First-principles data

r2SCAN meta-GGA predicts that Cu₁₀MgSc in Pmmm has a real part of the dielectric function at 633 nm of -11 and an ε″(633 nm) of 14.

r²SCAN+rVV10 gives C5H9Al3FN2O12P3 in P-1 a bulk elastic modulus of 40 GPa.

r2SCAN meta-GGA predicts that AlNi₂V in Fm3̄m has a DOS at the Fermi level of 0.76 per eV per atom.

r2SCAN meta-GGA predicts that Bi2(SO4)(TeO3)2 in C2/c has a principal EFG component Vzz at the S site of -0.61 ×10²¹ V/m², a quadrupole asymmetry parameter for sulfur of 0.03, a size of the S NMR quadrupolar coupling CQ of 1.02 MHz and a highest NQR transition frequency for S of 0.508 MHz.

r2SCAN meta-GGA gives BaRh4B in P6/mmm an unscreened Drude plasma energy of 3.40 eV, a minimum unscreened plasma energy over polarizations of 3.29 eV, a plasmonic quality factor −ε1/ε2 at 633 nm of 0.25, a percentage of solar radiation absorbed by an opaque slab of 37 %, a luminous transmittance of a 10 nm thick film of 20 % and a width of the hyperbolic frequency range of 0.00 eV.

r²SCAN + SOC gives C₅H₅F₃N₂O₃ in P2₁/c a spin splitting of the valence band of 0.00 meV, a valence-band spin-splitting coefficient α of 0.00 eV Å, an energy separation of the spin-split conduction bands of 0.00 meV and a SOC-induced spin-splitting parameter α (conduction band) of 0.00 eV Å.

r²SCAN+rVV10 gives CsLiPbSe₂ in C2/m a CBM effective mass of 0.48 mₑ.

r²SCAN + SOC gives C₁₆H₁₆N₂O₅S in P2₁ a spin splitting of the valence band of 0.00 meV and an energy separation of the spin-split conduction bands of 0.00 meV.

r2SCAN meta-GGA gives B₄MnSc in P6/mmm a principal EFG component Vzz at the Sc site of 1.40 ×10²¹ V/m², a quadrupole asymmetry parameter for scandium of 0.00, a size of the Sc NMR quadrupolar coupling CQ of 7.46 MHz, a highest NQR transition frequency for Sc of 1.60 MHz, a principal EFG component Vzz at the Mn site of 1.48 ×10²¹ V/m² and a quadrupole asymmetry parameter for manganese of 0.00.

r²SCAN+rVV10 predicts that As₃OSr₃Ta in Pnma has a CBM effective mass of 0.78 mₑ.

HSE06 hybrid DFT gives C₇H₂F₄N₂O in P2₁/c a computed band gap Eg of 4.74 eV.

r2SCAN meta-GGA predicts that Hf₁₅O₃₁Sr in P1 has an E(VB) − E(VB−1) of 0.02 eV.

r2SCAN meta-GGA gives AuCScY₂ in P4/mmm a plasma frequency of 2.99 eV, a root-mean-square Fermi velocity of 2.86 ×10⁵ m/s, a ρ0 × λ of 18.1 ×10⁻¹⁶ Ω m², a smallest principal plasma frequency of 2.70 eV, a largest principal plasma frequency of 3.52 eV and a ρλ product along the best axis of 13.7 ×10⁻¹⁶ Ω m².

r2SCAN meta-GGA gives AlNi₂Tb₂ in Immm a bulk resistivity times mean free path along the axis where the product is largest of 23.9 ×10⁻¹⁶ Ω m².

r²SCAN+rVV10 shifted to the HSE06 gap gives C₁₄H₁₇NO₅ in P2₁ a n∞ of 1.67, a high-frequency relative permittivity of 2.79, an index of refraction at 589 nm of 1.70, a birefringence in the long-wavelength limit of 0.120, a birefringence at 589 nm of 0.132 and a νd of 34.

r²SCAN+U shifted to the HSE06 gap gives Ba₂MgO₁₄Si₄V₂ in P1 a computed optical absorption onset relative to Eg of 0.02 eV, an absorption threshold for vertical transitions at α = 10 μm⁻¹ of 2.55 eV, an optical absorption coefficient for vertical transitions at a wavelength of 589 nm of 0.00 per μm and a limiting efficiency of a 0.5-micrometre-thick solar cell based on the direct absorption spectrum of 6.5 %.